First-principles data

formula	system	functional	remark	result
bare Ru(0001)	reaction [C4H9S]* + Ru(EtCp)(dmpd) → dmpd* + [C4H9S]Ru(EtCp) (Ru(EtCp)(dmpd) = (2,4-dimethylpentadienyl)(ethylcyclopentadienyl)ruthenium) at a full inhibitor layer of butanethiol (bound by BuSH → C4H9S* + ½ H2; 5.7 per nm²), 1.57 nm² cell, gas at 10 Pa	transition-state theory on rev-vdW-DF2//r²SCAN+rVV10	not checked against measurements; from a constrained structure, not a true saddle; the final products' energy is unknown; with estimated vibrations	lg(r_net / s⁻¹) per site, competing pathways excluded, T = 150 °C -83.2; lg(r_net / s⁻¹) per site, competing pathways excluded, T = 250 °C -67.5; lg(r_net / s⁻¹) per site, competing pathways excluded, T = 350 °C -56.8
amorphous SiO₂ with 4.1×10¹⁴ OH/cm²	reaction O-H* + MoO2Cl2 → O-MoO2Cl* + HCl at a full inhibitor layer of butyltrihydroxysilane (bound by Si(nBu)(OH)3 + H* → SiC4H11O2* + H2O; 2.8 per nm²), less one molecule per cell,, 10 Pa gas pressure, 1.45 nm² cell	transition-state theory on rev-vdW-DF2//r²SCAN+rVV10	not checked against measurements; one patch of a glass that a learned potential made; the slab has a lower form; with estimated vibrations	lg(r_net / s⁻¹) per site, competing pathways excluded, T = 250 °C 2.4; lg(r_net / s⁻¹) per site, competing pathways excluded, T = 400 °C 1.6; lg(r_net / s⁻¹) per site, competing pathways excluded, T = 550 °C 1.1
amorphous HfO₂ with 6.7×10¹⁴ OH/cm²	reaction HfCl4 → HfCl3* + Cl* at a full inhibitor layer of acetic acid (bound by AcOH + OH* → C2H3O2* + H2O; 6.7 per nm²), 10 Pa gas pressure, 1.19 nm² cell	transition-state theory on rev-vdW-DF2//r²SCAN+rVV10	not checked against measurements; from a constrained structure, not a true saddle; one patch of a glass that a learned potential made; other bonds change too; the final products' energy is unknown; with estimated vibrations	lg(r_net / s⁻¹) per site, competing pathways excluded, T = 150 °C -40.9; lg(r_net / s⁻¹) per site, competing pathways excluded, T = 250 °C -32.9; lg(r_net / s⁻¹) per site, competing pathways excluded, T = 350 °C -27.8
β-Si₃N₄(0001) with 6.0 OH/nm² and 6.0 NH/nm²	reaction O-H* + Mo(C6H6)2 → O-Mo(C6H6)(C6H6·H)*, 10 Pa gas pressure, 1.50 nm² cell	transition-state theory on ωB97M-V//r²SCAN+rVV10	r2SCAN+rVV10 missed its lab check on sticking probabilities; a lower path may exist; a structure isn't fully relaxed; the product can fall back, so it assumes a further step that takes 1 s; the slab has a lower form	lg(r_net / s⁻¹) per site, competing pathways excluded, T = 150 °C -12.3; lg(r_net / s⁻¹) per site, competing pathways excluded, T = 250 °C -12.1; lg(r_net / s⁻¹) per site, competing pathways excluded, T = 350 °C -12.4; lg(r_net / s⁻¹) per site, competing pathways excluded, T = 450 °C -12.5